Calculated properties

crystal	symmetry	system	functional	remark	result	experimental value
Cd₃InZn	Cm	-	optB88-vdW	-	calculated E_g 0.00 eV	-
Pd₃WTi₄	P4/mmm	-	DFT-HSE06	-	E_form -0.44 eV atom⁻¹	-
ordered Zr₀.₅Ti₀.₅Se₁.₅S₁.₅	Pm	-	SCAN+rVV10	-	cell volume per atom 21.2 A^3/atom	-
LiCdSb	F-43m	-	MS0	-	E_form -0.41 eV atom⁻¹	-
Ti₂WTaC₄	P3m1	lattice parameters set to TaWMo₂C₄ values	DFT-HSE06	-	electronic DOS in a window of about ±0.2 eV centered on the Fermi energy 0.294 states/eV per atom	-
B1 yttrium(III) nitride	-	under uniaxial strain of +1.5% in the [001] direction	HISS	-	calculated E_g 1.59 eV	unstrained YN (Fm-3m): band gap 1.5 eV
SrCaNH	R3m	-	DFT-PBEsol	without LO-TO splitting	highest Γ-point phonon frequency 726 1/cm	-
AgCuSr₂P₂	P6̄m2	-	DFT-r2SCAN	doubtful: the gap is so narrow that the bands may be inverted	direction-averaged hole mass m_h (harmonic mean) 0.139 m0	-